First-principles data

PBE+D3(BJ) run on WMoS2Se2 in #156, (0001) plane strained biaxially by +0.75% finished: volume per atom = 18.7 Å^3/atom
PBE run on AgNiCu2Al4 in #47 finished: volume per atom = 13.8 Å^3/atom
GFN1-xTB (tight binding) run on α-silicon nitride in #159, +2.4% biaxial strain in (10-10), no Poisson relaxation (remark: doubtful) finished: m_h* (harmonic average over directions) = 3.236 m_0
r²SCAN run on TaW6 in I4/mmm, -1.5% biaxial strain in the (001) plane finished: calculated VBM–CBM gap = 0.00 eV
PBE run on Ag2InSn in #187 finished: volume per atom = 22.2 Å^3/atom
r2SCAN+D3(BJ) run on ZnSnSeTe in P-6m2 finished: ΔE_f = -0.23 eV per atom
PBEsol run on InGa3Al2N6 in Cm, +1% uniaxial strain along [100] finished: m_h* (harmonic average over directions) = 0.530 m_0, strain energy E_s = 0.886 meV per atom, σ_uniaxial (tensile > 0) = 2.535 GPa
PBE+D3(BJ) run on zinc-blende aluminum phosphide in #216, (001) plane strained biaxially by +1.6% (remark: without LO-TO splitting) finished: highest phonon wavenumber at q = 0 (without LO–TO splitting) = 440 cm⁻¹ [expt.: unstrained AlP (zincblende, F-43m): zone-centre TO phonon = 54.5 meV]